decomposition of AlH(CH₃)₂* to AlH(CH₃)* + CH₃* on Cl-covered Al/Ir-terminated IrAl(110) at 7.8 Cl/nm², supercell area of 1.02 nm² | r²SCAN+rVV10//rev-vdW-DF2 (remark: the same calculation in rev-vdW-DF2 missed its lab check on clean surfaces' barriers; an adsorbed state may be short-lived; it may split as it lands; the saddle has no imaginary mode on a rigid slab; the surface itself rearranges; the layer rearranges into a higher form than its reference, and a lower one may exist; the barrier may be too low, as DFT didn't follow the whole path) | forward activation barrier from the adsorbed reactant: 0.41 eV